First-principles data

r2SCAN+rVV10 + harmonic transition-state theory on rescaled r2SCAN geometries and vibrations predicts that P migration by the interstitial mechanism in Ru2Al3 [I4/mmm] (in the slowest direction, along [001]) (remark: not checked against measurements; most of the impurity would be trapped at vacancies, so a measured diffusivity would be lower) has a log10 of the diffusivity in m²/s (100 °C) of -38.1, a log10 of the diffusivity in m²/s (400 °C) of -23.5, a log10 of the diffusivity in m²/s (800 °C) of -16.8, an activation energy of diffusion (Arrhenius slope at 400 °C) of 2.41 eV and a log10 of the diffusion prefactor D0 in m²/s (400 °C) of -5.5.
PBEsol + harmonic transition-state theory on rescaled r2SCAN geometries and vibrations gives B migration by the interstitial mechanism in ZrSi2 [Cmcm] (at rest B takes a site of Si and pushes that atom out, in the fastest direction, along [100]) (remark: not checked against measurements; one saddle of the network is mostly a move of host atoms, with an assumed prefactor; an unconverged hop may be higher; most of the impurity would be trapped at vacancies, so a measured diffusivity would be lower) a log10 of the diffusivity in m²/s (100 °C) of -20.3, a log10 of the diffusivity in m²/s (400 °C) of -14.1, a log10 of the diffusivity in m²/s (800 °C) of -11.1, an activation energy of diffusion (Arrhenius slope at 400 °C) of 1.04 eV and a log10 of the diffusion prefactor D0 in m²/s (400 °C) of -6.3.
RPBE + harmonic transition-state theory on rescaled r2SCAN geometries and vibrations predicts that an excess sulfur atom in a-WN (averaged over structural models, excluding tunneling) (remark: not checked against measurements; an unconverged hop may be higher; the glass itself settled at a site, which makes this unsure; a most stable site has a host atom moved to another place, and a lower one may have been missed; for H in metallic glasses such barriers are mostly above the measured ones; a learned potential made the glass; may be off by several orders of magnitude) has a log10 of the diffusivity in m²/s (25 °C) of -83.2, a log10 of the diffusivity in m²/s (100 °C) of -67.9 and a log10 of the diffusivity in m²/s (400 °C) of -40.7.
RPBE + harmonic transition-state theory on rescaled r2SCAN geometries and vibrations predicts that Cl migration by the interstitial mechanism in RhSi [Pnma] (at rest Cl takes a site of Si and pushes that atom out, in the fastest direction, along [010]) (remark: not checked against measurements; the small cell strains the saddle, raising its energy; the barrier for three-dimensional diffusion is at rougher settings; one hop wasn't confirmed by a DFT saddle, so a barrier may be higher; most of the impurity would be trapped at vacancies, so a measured diffusivity would be lower) has a log10 of the diffusivity in m²/s (100 °C) of -20.5, a log10 of the diffusivity in m²/s (400 °C) of -14.2, a log10 of the diffusivity in m²/s (800 °C) of -11.3, an activation energy of diffusion (Arrhenius slope at 400 °C) of 1.04 eV and a log10 of the diffusion prefactor D0 in m²/s (400 °C) of -6.5.
RPBE + harmonic transition-state theory on rescaled r2SCAN geometries and vibrations gives O interstitial migration in vanadium disilicide [P6₂22] (along the fastest diffusion direction, in the (001) plane) (remark: not checked against measurements; a lower path may have been missed) a log10 of the diffusivity in m²/s (100 °C) of -11.0, a log10 of the diffusivity in m²/s (400 °C) of -9.3, a log10 of the diffusivity in m²/s (800 °C) of -8.5, an activation energy of diffusion (Arrhenius slope at 400 °C) of 0.28 eV and a log10 of the diffusion prefactor D0 in m²/s (400 °C) of -7.2.
RPBE + harmonic transition-state theory on rescaled r2SCAN geometries and vibrations predicts that Cl interstitial migration in Nb₄N₃ [I4/mmm] (via kick-out of N by Cl, along the slowest diffusion direction, in the (001) plane) (remark: not checked against measurements; the small cell strains the saddle, raising its energy; a lower path may have been missed; most of the impurity would be trapped at vacancies, so a measured diffusivity would be lower) has a log10 of the diffusivity in m²/s (100 °C) of -55.5, a log10 of the diffusivity in m²/s (400 °C) of -33.4, a log10 of the diffusivity in m²/s (800 °C) of -23.1, an activation energy of diffusion (Arrhenius slope at 400 °C) of 3.68 eV and a log10 of the diffusion prefactor D0 in m²/s (400 °C) of -5.8.
r2SCAN + harmonic transition-state theory gives H interstitial migration in niobium disilicide [P6₂22] (slowest axis, which lies in the (001) plane, without tunneling correction) (remark: not checked against measurements) a log10 of the diffusivity in m²/s (100 °C) of -13.0, a log10 of the diffusivity in m²/s (400 °C) of -10.0, a log10 of the diffusivity in m²/s (800 °C) of -8.7, an activation energy of diffusion (Arrhenius slope at 400 °C) of 0.48 eV and a log10 of the diffusion prefactor D0 in m²/s (400 °C) of -6.4.
PBEsol + harmonic transition-state theory on rescaled r2SCAN geometries and vibrations gives Cl interstitial migration in molybdenum mononitride [Pnma] (ground state Cl_N with the N atom pushed out, slow axis [001]) (remark: not checked against measurements; the small cell strains the interstitial, raising its energy; the small cell strains the saddle, raising its energy; an unconverged hop may be higher; a lower path may have been missed; most of the impurity would be trapped at vacancies, so a measured diffusivity would be lower) a log10 of the diffusivity in m²/s (100 °C) of -78.0, a log10 of the diffusivity in m²/s (400 °C) of -46.0, a log10 of the diffusivity in m²/s (800 °C) of -31.3, an activation energy of diffusion (Arrhenius slope at 400 °C) of 5.30 eV and a log10 of the diffusion prefactor D0 in m²/s (400 °C) of -6.4.
RPBE + harmonic transition-state theory on rescaled r2SCAN geometries and vibrations gives B migration by the interstitial mechanism in TiAlN2 [I41/amd] (on the way B takes a site of N and pushes that atom out, in the fastest direction, within the (001) plane) (remark: not checked against measurements; most of the impurity would be trapped at vacancies, so a measured diffusivity would be lower) a log10 of the diffusivity in m²/s (100 °C) of -18.0, a log10 of the diffusivity in m²/s (400 °C) of -13.0, a log10 of the diffusivity in m²/s (800 °C) of -10.4, an activation energy of diffusion (Arrhenius slope at 400 °C) of 0.85 eV and a log10 of the diffusion prefactor D0 in m²/s (400 °C) of -6.6.
r2SCAN + harmonic transition-state theory gives an excess fluorine atom in a-Ta₅₀N₃₂O₁₈ (averaged over structural models, excluding tunneling) (remark: not checked against measurements; a site's energy may be too low, if the glass itself settled; a cell of the glass isn't fully settled; the settled glass's own saddles weren't calculated, which makes the barrier unsure; a most stable site has a host atom moved to another place, and a lower one may have been missed; for H in metallic glasses such barriers are mostly above the measured ones; a learned potential made the glass; may be off by several orders of magnitude) a log10 of the diffusivity in m²/s (25 °C) of -59.8, a log10 of the diffusivity in m²/s (100 °C) of -49.2 and a log10 of the diffusivity in m²/s (400 °C) of -30.2.
RPBE + harmonic transition-state theory on rescaled r2SCAN geometries and vibrations predicts that Cl migration by the interstitial mechanism in V2AlC [P63/mmc] (in the slowest direction, along [001]) (remark: not checked against measurements; one saddle of the network is mostly a move of host atoms, with an assumed prefactor; most of the impurity would be trapped at vacancies, so a measured diffusivity would be lower) has a log10 of the diffusivity in m²/s (100 °C) of -66.5, a log10 of the diffusivity in m²/s (400 °C) of -39.3, a log10 of the diffusivity in m²/s (800 °C) of -26.7, an activation energy of diffusion (Arrhenius slope at 400 °C) of 4.52 eV and a log10 of the diffusion prefactor D0 in m²/s (400 °C) of -5.4.
r2SCAN+rVV10 + harmonic transition-state theory on rescaled r2SCAN geometries and vibrations gives Cl interstitial migration in titanium aluminide [P4/mmm] (fastest direction: [001]) (remark: not checked against measurements; run without spin, though r2SCAN would give the crystal moments; most of the impurity would be trapped at vacancies, so a measured diffusivity would be lower) a log10 of the diffusivity in m²/s (100 °C) of -28.8, a log10 of the diffusivity in m²/s (400 °C) of -18.4, a log10 of the diffusivity in m²/s (800 °C) of -13.7, an activation energy of diffusion (Arrhenius slope at 400 °C) of 1.71 eV and a log10 of the diffusion prefactor D0 in m²/s (400 °C) of -5.6.
PBEsol + harmonic transition-state theory on rescaled r2SCAN geometries and vibrations gives O interstitial migration in niobium nitride [P6̄m2] (in the (001) plane, where transport is slowest) (remark: not checked against measurements; a lower path may have been missed; most of the impurity would be trapped at vacancies, so a measured diffusivity would be lower) a log10 of the diffusivity in m²/s (100 °C) of -55.1, a log10 of the diffusivity in m²/s (400 °C) of -33.0, a log10 of the diffusivity in m²/s (800 °C) of -22.8, an activation energy of diffusion (Arrhenius slope at 400 °C) of 3.67 eV and a log10 of the diffusion prefactor D0 in m²/s (400 °C) of -5.6.
RPBE + harmonic transition-state theory on rescaled r2SCAN geometries and vibrations predicts that O interstitial migration in ditungsten carbide [P3̄1m] (direction of minimum diffusion coefficient: [001]) (remark: not checked against measurements; most of the impurity would be trapped at vacancies, so a measured diffusivity would be lower) has a log10 of the diffusivity in m²/s (100 °C) of -31.6, a log10 of the diffusivity in m²/s (400 °C) of -20.5, a log10 of the diffusivity in m²/s (800 °C) of -15.3, an activation energy of diffusion (Arrhenius slope at 400 °C) of 1.85 eV and a log10 of the diffusion prefactor D0 in m²/s (400 °C) of -6.6.
RPBE + harmonic transition-state theory on rescaled r2SCAN geometries and vibrations gives H interstitial migration in cobalt disilicide [Fm3̄m] (quantum tunnelling not included) (remark: not checked against measurements) a log10 of the diffusivity in m²/s (100 °C) of -9.1, a log10 of the diffusivity in m²/s (400 °C) of -8.1, a log10 of the diffusivity in m²/s (800 °C) of -7.7, an activation energy of diffusion (Arrhenius slope at 400 °C) of 0.15 eV and a log10 of the diffusion prefactor D0 in m²/s (400 °C) of -7.0.